Computed values

amorphous InGaZnO4 cooled from the melt at 3 K/ps, In atom (with a share of the trapped electrons; neighbours O at 2.13, 2.21, 2.24, 2.27 and 2.47 Å; nearest metal In at 2.84 Å; 5.51 Å from the defect) at an O vacancy holding one H (charge -1; as H on metal; the missing O was bonded to 1 In, 1 Ga and 2 Zn; nearest metals Zn at 1.6 Å, Zn at 1.9 Å, Ga at 2.2 Å, In at 2.6 Å and Ga at 3.0 Å)
functional: r2SCAN
remark: not checked against measurements; a learned potential made the glass; metals trap two of the electrons, and in HSE06 such forms are almost never as stable as charge +1; without the cell's charged background, about 0.2 eV higher per unit of positive charge; with the core hole its sign may differ
In 1s XPS binding energy shift (initial-state approximation) referenced to the mean of all In sites in the defect-free film: -0.03 eV
initial-state indium 1s core-electron binding energy minus that of the same atom without the defect: -0.15 eV

Si(100)-(2×1):H with H–Si–Si–H dimers, F atom (bonded to Si of the surface) of reacted hexafluorobutadiene (split into C4F5 (on Si) and F (on Si)), 0.85 nm⁻² coverage
functional: r²SCAN ΔSCF on r²SCAN+rVV10 geometries
remark: not checked against measurements; other products may be lower
F 1s core-level shift relative to F bonded to C in gas-phase C4F6 (heavy-atom neighbor at 1.35 Å): -3.21 eV
initial-state part of the F 1s shift (relative to F bonded to C in gaseous C4F6, 1.35 Å from its heavy neighbour): -1.23 eV
final-state (screening) part of the F 1s shift (relative to F bonded to C in gaseous C4F6, 1.35 Å from its heavy neighbour): -1.98 eV

α-cristobalite SiO2(101) with an F coverage of 4.9 nm⁻², etch step (*O)SiF3 + H(g) → *O• + SiHF3(g) (H• breaking the last Si-O back bond, from the Si side; once the site has reacted with 2 HF), 1.63 nm^2 surface supercell
functional: HSE06-D3(BJ)//r²SCAN+rVV10 with a ωB97M-V cluster correction
remark: r2SCAN+rVV10 missed its lab check on barriers; semilocal DFT tends to lower or remove radicals' barriers
energy barrier from the adsorbed state: 2.45 eV
ETS − E_separated reactants: 2.49 eV
activation energy of the reverse reaction, measured from the adsorbed products: 0.76 eV
overall barrier height with desorption, max(Ej − Ei) for state j after state i: 2.49 eV

amorphous In-Ga-Zn oxide (In:Ga:Zn = 2:1:2), O atom (bonded to 3 In; 2.81 Å from the defect) at an O vacancy holding one H (charge +1; as H on metal; the missing O was bonded to 3 In and 1 Ga; nearest metals Ga at 1.9 Å, In at 2.2 Å, In at 2.4 Å, In at 2.5 Å and Ga at 3.4 Å)
functional: LAK on r²SCAN geometries
remark: such values missed their lab check; a learned potential made the glass
¹⁷O C_Q: -3.99 MHz

free-standing rutile (P42/mnm) TiO2(100) slab with 6 cation layers, cell: 2×2, cell area: 54 Å², H2O uptake: 5 per face per cell
functional: r²SCAN on r²SCAN+rVV10 geometries
remark: the same calculation in r2SCAN+rVV10 missed its lab check
surface formation energy (mean of both faces, relative to the crystal and free H2O at 0 K): -0.48 J/m²
E_ads per H2O on the clean slab (negative if exothermic): -0.948 eV

substitutional W at a lattice site 4.0 Å below the stepped Mo(321) surface
functional: rev-vdW-DF2
vertical offset of W above the highest atoms of the clean substrate: -4.00 Å
Δr(W) relative to the lattice site: 0.00 Å
r(W–nearest Mo): 2.72 Å
Bader charge of the tungsten atom: -0.14 e
maximum host-atom displacement Δr_max: 0.01 Å

F⁻ attack on a Si(OSiH3)(OH)2-OH cluster representing SiO2 with Si–O bond rupture in aqueous medium, extra explicit waters: 3, etchant: 1 M, mechanism: associative
functional: DLPNO-CCSD(T)/CBS//B3LYP-D4 plus ωB97M-V/SMD solvation
remark: this method missed its lab check
G(reactant complex) − G(separated reactants) at 25 °C: 13.7 kJ mol⁻¹
free energy of the Si–F bond-forming transition state TS1 relative to the isolated reactants at 25 °C: 52.9 kJ mol⁻¹
ΔG(INT) vs. separated reactants (adduct, 25 °C): 24.7 kJ mol⁻¹
Gibbs energy change from the separated reactants to transition state 2 (Si–O bond scission accompanied by 2 hydrogen transfers) at 25 °C: 83.9 kJ mol⁻¹
G_rel of the product complex (25 °C, reference: infinitely separated reactants): 25.4 kJ mol⁻¹

unimolecular decomposition of CFI2(g) to CI2(g) and F(g)
functional: PBE0-D3(BJ)//ωB97X-D3(BJ)
remark: not checked against measurements
bond dissociation energy D_0: 4.43 eV

ruthenium–rhodium neutral-atom pair in isolation, lowest-energy electronic solution found
functional: scalar-relativistic r²SCAN
energy separation of the two lowest-lying electronic configurations found at an internuclear distance of 1.3 Å: 0.70 eV
energy separation of the two lowest-lying electronic configurations found at an internuclear distance of 1.4 Å: 0.73 eV
energy separation of the two lowest-lying electronic configurations found at an internuclear distance of 1.5 Å: 0.29 eV
energy separation of the two lowest-lying electronic configurations found at an internuclear distance of 1.6 Å: 0.21 eV
energy separation of the two lowest-lying electronic configurations found at an internuclear distance of 1.8 Å: 0.27 eV
energy separation of the two lowest-lying electronic configurations found at an internuclear distance of 2 Å: 0.13 eV

gaseous ZnCl2(C2H4)⁻, doublet, anion of: dichloro(ethylene)zinc
functional: ωB97X-D3(BJ)
Zn–Cl interatomic distance (central atom to ligand): 2.243 Å
smallest zinc–carbon internuclear separation (central atom to ligand): 2.037 Å
longest centre–ligand distance r_max(Zn–C): 2.638 Å
smallest C2H4-Zn-Cl angle: 119 degrees
largest C2H4-Zn-Cl angle: 120 degrees
Cl-Zn-Cl bond angle: 117 degrees

single Mo adatom on the Ru(0001) surface alloy with 25 at.% Mn in the outermost layer
functional: r²SCAN+rVV10
remark: this method missed its lab check on metal adatoms; the added element's arrangement is assumed
energy of adsorption from the free atom (negative for stable adsorption): -5.172 eV

a-InGaZnO (In:Ga:Zn = 5:1:6), Zn atom (neighbours O at 1.90, 1.96, 2.00 and 2.22 Å; nearest metal Zn at 3.02 Å; 2.61 Å from the defect) at interstitial H (charge 0; as H on metal; nearest metals Ga at 1.8 Å, Zn at 2.6 Å, Zn at 2.7 Å, Ga at 2.7 Å and In at 3.1 Å)
functional: LAK on r²SCAN geometries
remark: a learned potential made the glass; this form is never the stable one in HSE06
s contribution to the local spin moment in the PAW sphere: -0.003 electrons
atomic p spin population (PAW sphere): -0.004 electrons
d-projected spin population within the atomic PAW sphere: 0.001 electrons

unsupported (-201) thin film of β-phase (C2/m) Ga2O3 with a thickness of 6 cation layers, indexing cell 12.2 × 3.0 × 5.8 Å, surface cell 2×1, HF coverage per face: 4 per 45 Å²
functional: r²SCAN on r²SCAN+rVV10 geometries
remark: not checked against measurements; sensitive to the arrangement of H
magnitude of the vacuum-level step across the film: 0.00 eV

ordered Si0.5Ge0.5 (space group F-43m), Ge knock-on, 144-atom simulation box at 0 K, one trajectory at recoil energy 18.8 eV, 4 bonded Si neighbours, knock-on along [0.17 -1 0.01] at 48° to the direction towards one of them, Si atom 4.3 Å forward along the recoil axis and 1.6 Å off it
functional: r²SCAN molecular dynamics
E_kin of the PKA at 6.12 fs: 17.69 eV
E_kin of the PKA at 7.76 fs: 17.09 eV
E_kin of the PKA at 12.87 fs: 14.91 eV
E_kin of the PKA at 18.37 fs: 12.90 eV
E_kin of the PKA at 26.3 fs: 11.11 eV
E_kin of the PKA at 39.11 fs: 9.67 eV

aminated monoclinic HfO2(001), with 3.8 bridging NH2 and 3.8 bridging OH per nm², band of the wag of NH2 bonded to two Hf (mixed with the twist of NH2 bonded to two Hf; 4 modes per cell), supercell cross-section 1.1 nm²
functional: PBEsol
remark: not checked against measurements
IR intensity per cell from the dynamic dipole normal to the surface: 2.5 km/mol

vacancy-compensated Bi-doped Pca2₁ ZrO2, Bi on 12.5% of cation sites and vacancies on 3.12% of O sites, cell relaxed to zero stress, single Zr28Bi4O62 SQS, lowest-energy polarization inversion path found with no imposed uniformity, 32 f.u.
functional: HSE06 on r²SCAN+rVV10 geometries
calculated energy gap (at the transition state): 3.66 eV

V_O in amorphous In-Ga-Zn-O (In:Ga:Zn = 2:1:1 at. ratio), simulation cell of 171 atoms, sample ID 3
functional: r2SCAN
remark: a learned potential made the glass; not checked against measurements
activation energy for long-range migration out of the deepest trap site, charge +2: 1.28 eV

clean Rh(111), surface Rh atom (bonded to 9 Rh, and to N of the adsorbate; 0.2 Å above the adsorbate-free surface's top heavy atom) beside intact adsorbed NF3, 1.01 nm⁻² coverage
functional: RPBE ΔSCF on r²SCAN+rVV10 geometries
remark: its lab check passed, but had no case like this; at best metastable, as a reacted form is lower
binding energy of the Rh 3d5/2 photoemission line (zero at the Fermi level, calibrated using one measured line): 307.25 eV
Rh 3d5/2 binding energy shift relative to the substrate peak: 0.03 eV

Si28B24N54C8H10 model of amorphous SiBCN with 8 at.% hydrogen, one NH3 molecule
functional: transition-state theory on r²SCAN+rVV10
remark: not checked against measurements; the glass is a bond-switching model; may hold only below about 10^-8 Pa; for the intact gas, which may also react with the glass; uncertain by an order of magnitude or more; a real film may be far more permeable; in some cells the gas only turns or shifts at the saddle, or the barrier is only a lower bound for its path, or a lower path may be missing, or counted from a lower form of the glass
log10 permeability in mol/(m s Pa) at 25 °C (dilute-gas limit, median of 5 cells): -27.3

amorphous Si3N4 with 4.3 NH2 and 4.3 NH per 100 Å² of surface, HfCl4 adsorbed on a full inhibitor layer of 2,2,6,6-tetramethyl-3,5-heptanedione (enol) (bound by Hthd + NH2* → C11H19O2* + NH3; 1.7 per nm²), less one molecule per cell,, simulation cell cross-section 1.16 nm²
functional: rev-vdW-DF2//r²SCAN+rVV10
remark: not checked against measurements; one patch of a glass that a learned potential made; the reference layer relaxed to a lower form; the slab has a lower form
molecular ΔE_ads (negative for binding): -1.68 eV

theta-Al2O3, substitutional nitrogen impurity at the oxygen site (N_O), charge 0, spin 1/2, on the O site with 3 Al at a mean 1.79 Å, about Cs symmetry, nucleus: O with 3 Al at 1.75 to 1.87 Å, 2.85 Å from the atom with the most spin, mean of 2 alike
functional: HSE06
isotropic part of the ¹⁷O hyperfine tensor: -2.15 MHz
electron–nuclear dipolar coupling constant T for ¹⁷O (A∥ = A_iso + 2T): -2.27 MHz
nuclear quadrupole coupling constant of ¹⁷O: 2.95 MHz
electric field gradient asymmetry parameter: 0.14
spin density integrated over the atom's Voronoi cell: 0.011 electrons
PAW-sphere p spin population of the atom: 0.009 electrons

Ni1 Si2 (space group Fm-3m), freestanding 3.11-nm-thick (111)-oriented thin film, conduction along [10-1] at 300 K, partitioned by atomic-sphere projection weights, slab of 30 atomic layers cleaved to leave Si 0.78 Å above the underlying Ni plane on each face
functional: r2SCAN
G_layer/G_total (ballistic, layer 7 from the top, Si): 1.8 %
G_layer/G_total (ballistic, layer 8 from the top, Ni): 6.7 %
G_layer/G_total (ballistic, layer 9 from the top, Si): 2.0 %
G_layer/G_total (ballistic, layer 10 from the top, Si): 1.9 %
G_layer/G_total (ballistic, layer 11 from the top, Ni): 6.6 %
G_layer/G_total (ballistic, layer 12 from the top, Si): 1.9 %

TS3 structure on the aqueous-phase pathway for Ga–O scission of GaF2(H2O)-OGa(OH)2(H2O) (a molecular model of Ga2O3) by the HF2⁻ anion, 3 further explicit waters, etchant at 1 mol/L, a path on which the metal first binds the new group; at this point: Ga-O breaks
functional: ωB97M-V/SMD//B3LYP-D4
Wiberg bond order between the central Ga and the leaving O: 0.08
partial charge on the central Ga from IAO population analysis: 1.42 e
intrinsic atomic orbital (IAO) charge of the departing oxygen: -0.87 e

polar orthorhombic (Pca21) ZrO2 with Ti on 18.8% of the cation sites, stress-free, one quasi-random Zr26Ti6O64 cell, uniform polarization reversal with the polar and spacer layers swapping roles
functional: PBEsol
remark: not checked against measurements
energy offset of the reversed-polarization state from the starting state, without dopant migration: -8.6 meV per formula unit
half the switched polarization along c: 47.7 μC/cm2

C1 Ti1 (space group Fm-3m), substitutional silicon impurity at the carbon site (Si_C)
functional: r2SCAN
net Bader charge of silicon: -0.88 e
Si magnetic moment: 0.0 μ_B
trace of the relaxation volume tensor: 11.0 Å³
closest Si-Ti contact: 2.33 Å

dissociative electron ionisation of isolated TiF(OH) (products: TiF, OH⁺, 2 e⁻)
functional: PBE0-D3(BJ)//ωB97X-D3(BJ)
remark: not checked against measurements
minimum energy thermochemically required for the reaction at 0 K: 18.03 eV

gas-phase dissociative ionization e⁻ + InMe2(hfac) → InMe2 + hfac⁺ (rearranged) + 2 e⁻, hfac: hexafluoroacetylacetonato
functional: ωB97M-V//ωB97X-D3(BJ)
remark: not checked against measurements
minimum energy thermochemically required for the reaction at 0 K: 14.43 eV

dissociative electron ionisation of isolated Sb(SiH3)2 (products: Sb(SiH3), SiH3⁺, 2 e⁻)
functional: CCSD(T)//ωB97X-D3(BJ)
remark: not checked against measurements
minimum energy thermochemically required for the reaction at 0 K: 10.37 eV

gas-phase dissociative ionization e⁻ + iPrNH2 → CH3CH(CH2)NH2⁺ (rearranged) + H + 2 e⁻, parent molecule: isopropylamine
functional: ωB97M-V//ωB97X-D3(BJ)
minimum energy thermochemically required for the reaction at 0 K: 9.00 eV

outward migration of atomic fluorine at the silicon-terminated (111) surface of CoSi2, least tightly bound of 2 adsorbed F per cell (4.0 per nm²), returning to its most stable surface site from its most stable site up to 2.58 Å below, with the others kept on the surface
functional: rev-vdW-DF2 + harmonic transition-state theory
remark: not checked against measurements; the thin clean slab is slightly more stable with its upper planes slid; metastable, as a structure with a displaced host atom lies lower
decadic logarithm of the 200 °C rate coefficient in s⁻¹: 4.4
decadic logarithm of the 300 °C rate coefficient in s⁻¹: 5.9
decadic logarithm of the 400 °C rate coefficient in s⁻¹: 6.9

one Rh atom on free-standing monolayer 1H-MoTe2 with two Te vacancies, one in each face and as close as they can be, where it lands
functional: r²SCAN+rVV10
remark: this method missed its lab check
perpendicular distance from the mid-plane of the sheet: 1.92 Å

fluorine substituting for oxygen in amorphous indium zinc oxide with In:Zn = 5:1, oxygen position formerly bound to zinc (2.07 Å) and indium (2.16, 2.19, 2.33 Å), electron chemical potential at the CBM, atomic references ½F2 and ½O2
functional: HSE06
remark: a learned potential made the glass; not checked against measurements; one site in one model; includes a lasting rearrangement of the glass
E_form, charge state -1: 0.93 eV